{"compound": "TiNb15", "space_group": "Pm-3m", "system": "neutral Nb vacancy (site 4 of 4), 32-atom cell, Nb-rich", "method": "r2SCAN+D3(BJ)-ATM", "defect formation energy [eV]": 2.73}
{"compound": "Bi2MnNiO6", "space_group": "P21/c", "method": "optPBE-vdW", "largest atomic spin magnetic moment [μ_B]": 2.798}
{"compound": "GaAl6BN8", "space_group": "F-43m", "method": "DFT (r2SCAN)", "computed largest gap near EF [eV]": 3.826, "computed E_LUMO − E_HOMO [eV]": 3.826}
{"compound": "monoclinic Nb8ReWMo2", "space_group": "No. 12", "method": "DFT (PBEsol)", "mean separation ⟨d⟩ between tungsten and its 8 closest neighbors [Å]": 2.763, "mean separation ⟨d⟩ between rhenium and its 8 closest neighbors [Å]": 2.752}
{"compound": "(010) orthorhombic AgCu5 surface", "space_group": "No. 65", "system": "slab thickness = 21.9 Å", "method": "SevenNet-l3i5 (machine-learned potential)", "surface energy γ [J/m²]": 1.60}
{"compound": "(110) tetragonal RuCoCu2 surface", "space_group": "No. 123", "system": "slab thickness = 8.8 Å", "method": "DFT (LDA)", "electron work function [eV]": 5.02}
{"compound": "tetragonal Ca3V2O7", "space_group": "No. 139", "method": "DFT (r2SCAN)", "lattice parameter along the a axis [Å]": 3.743, "unit cell dimension c [Å]": 19.41, "theoretical density [g/cm^3]": 4.082, "mean nearest-neighbour distance [Å]": 2.014, "mean separation ⟨d⟩ between calcium and its 9 closest neighbors [Å]": 2.592}
{"compound": "(010) monoclinic Ga2S3 surface", "space_group": "No. 8", "system": "slab thickness = 7.3 Å", "method": "hybrid DFT (HSE06)", "remark": "doubtful: the cells may differ in a second way, such as a distortion that only some of them made, so their differences needn't come from the stated change", "computed lowest direct bandgap [eV]": 3.599, "lab value": "bulk Ga2S3 (α, monoclinic, Cc): optical gap = 3.44 eV"}
{"compound": "orthorhombic Sn3GeS4Se4", "space_group": "No. 16", "method": "r2SCAN50", "remark": "doubtful: it includes the strain energy of another functional's geometry", "alloy formation enthalpy from the Pccm parent compounds SnSSe and GeSSe [meV atom⁻¹]": 9.343}
{"compound": "monoclinic SrLu2F8", "space_group": "No. 12", "method": "hybrid DFT (HSE06)", "E_onset (α = 10 μm⁻¹) [eV]": 10.70, "reflectivity at 589 nm [%]": 4.111, "refractive index at 589 nm": 1.509, "absorption index k at 589 nm": 0.000, "refractive index at 193 nm": 1.586, "absorption index k at 193 nm": 0.000}
{"compound": "Ba2RhNi2", "space_group": "R-3m", "method": "DFT (r2SCAN)", "lowest zone-center optical phonon frequency (negative if imaginary) [cm-1]": 26.76}
{"compound": "Sc8C2Bi3Pb", "space_group": "Amm2", "method": "PET-OMat-S (machine-learned potential)", "modulus of rigidity (Hill average) [GPa]": 38.36, "polycrystalline Young's modulus (Hill) [GPa]": 97.17, "maximum zone-centre phonon frequency ω_max of the modelled cell [cm-1]": 528.6, "alloy formation enthalpy from the I4/mmm parent compounds Sc4CPb2 and Sc4CBi2 [meV atom⁻¹]": -4.128, "Poisson's ratio (Voigt–Reuss–Hill average)": 0.266, "longitudinal sound velocity vl (polycrystalline) [km s⁻¹]": 4.297}
{"compound": "tetragonal MoCo2Cu", "space_group": "No. 139", "method": "DFT (r2SCAN)", "mean density of states in a window of roughly ±0.4 eV centred on EF [states/eV per atom]": 0.675, "modulus of rigidity (Hill average) [GPa]": 107.3, "polycrystalline Young's modulus (Hill) [GPa]": 282.9, "second-order elastic constant C11 [GPa]": 336.9, "second-order elastic constant C12 [GPa]": 210.7, "second-order elastic constant C13 [GPa]": 221.3}
{"compound": "Ti4AlC2O", "space_group": "Amm2", "method": "HSEsol", "computed electronic band gap [eV]": 0.00}
{"compound": "rhombohedral V3Ru2Fe2", "space_group": "No. 166", "method": "SevenNet-0 (machine-learned potential)", "bulk modulus B0 [GPa]": 216}
{"compound": "Y4SnC2Bi", "space_group": "P-6m2", "method": "HISS", "mean density of states in a window of roughly ±0.2 eV centred on EF [states/eV per atom]": 0.272}
{"compound": "cubic RhZnSn", "space_group": "No. 216", "system": "Ni substitutional on Zn, sublattice concentration 1/8", "method": "SCAN+rVV10", "mean density of states in a window of roughly ±0.4 eV centred on EF [states/eV per atom]": 0.501}
{"compound": "tetragonal Y8Ni4Al3Ga", "space_group": "No. 139", "method": "DFT (PBEsol)", "V/N [Å^3/atom]": 20.6}
{"compound": "Ti2NbGe6", "system": "(001) film, about 14 Å thick ({0001} on the underlying hexagonal axes), with Hf for the outermost Ti", "method": "DFT (PBEsol)", "mean density of states in a window of roughly ±0.2 eV centred on EF [states/eV per atom]": 0.535}
{"compound": "tetragonal TaO2", "space_group": "No. 88", "method": "r2SCAN+rVV10", "remark": "doubtful: it includes the strain energy of another functional's geometry", "heat of formation [eV per atom]": -2.90}
{"compound": "(100) orthorhombic InAl2NP2 surface", "space_group": "No. 44", "system": "slab thickness = 7.5 Å", "method": "vdW-DF2", "computed electronic band gap [eV]": 1.70}
{"compound": "monoclinic CoTi2S4", "space_group": "No. 12", "method": "r2SCAN+rVV10", "heat of formation [eV per atom]": -1.39}
{"compound": "H2Al2TeSeO10", "space_group": "C2", "method": "DFT (r2SCAN)", "heat of formation [eV per atom]": -1.63}
{"compound": "hexagonal Ti3SiGe2", "space_group": "No. 194", "system": "neutral vacancy on the Si sublattice, 36-site supercell", "method": "DFT (r2SCAN)", "mean outward relaxation of the nearest neighbours around the defect [Å]": 0.063, "largest host-atom relaxation distance [Å]": 0.087}